Calculated properties

rev-vdW-DF2 run on V3Al in Pm-3n (remark: has imaginary modes) finished: minimum Al-V distance = 2.671 angstrom, nearest-neighbor V-V distance = 2.389 angstrom